orthorhombic MgSiN2 in Pna21, +1.6% uniaxial strain along [001] by PET-OMat-S (machine-learned potential) → energy relative to the unstrained cell 2.406 meV/atom, uniaxial stress, positive in tension 4.558 GPa